First-principles data

* indium gallium oxide (amorphous, 2 In per 1 Ga), O atom (bonded to 3 In at 2.06 to 2.20 Å), pristine structure from quench run 4: HSE06 on r2SCAN geometries (remark: such values missed their lab check; a learned potential made the glass) quadrupole coupling C_Q of ¹⁷O 4.73 MHz
* amorphous In-Ga-Zn-O (In:Ga:Zn = 2:1:2), O atom (bonded to 2 In and 2 Zn; 2.67 Å from the defect) at an O vacancy holding two H (charge +2; as one H on metal and a hydroxyl; the missing O was bonded to 2 In and 1 Zn; nearest metals In at 1.8 Å, Zn at 2.5 Å, Zn at 2.7 Å, In at 2.8 Å and Zn at 3.2 Å): LAK on r2SCAN geometries (remark: such values missed their lab check; a learned potential made the glass; the structure isn't a minimum in HSE06; includes a lasting rearrangement of the glass) quadrupole coupling C_Q of ¹⁷O 2.33 MHz
* gallium zinc oxide (amorphous, 1 Ga per 1 Zn), O atom (bonded to 2 Ga and 1 Zn; 2.82 Å from the defect) at an O vacancy holding one H (charge +1; as H on metal; the missing O was bonded to 1 Ga and 3 Zn; nearest metals Zn at 2.0 Å, Zn at 2.0 Å, Ga at 2.1 Å, Zn at 2.1 Å and Ga at 3.2 Å): r2SCAN (remark: such values missed their lab check; a learned potential made the glass) quadrupole coupling C_Q of ¹⁷O 5.46 MHz, field-gradient asymmetry η 0.60
* gallium zinc oxide (amorphous, 1 Ga per 5 Zn), O atom (bonded to 4 Zn; 2.28 Å from the defect) at an O vacancy (charge 0; the missing O was bonded to 1 Ga and 3 Zn; nearest metals Ga at 1.4 Å, Zn at 1.7 Å, Zn at 2.0 Å, Zn at 2.3 Å and Zn at 3.4 Å): r2SCAN (remark: such values missed their lab check; a learned potential made the glass) quadrupole coupling C_Q of ¹⁷O 2.88 MHz, field-gradient asymmetry η 0.58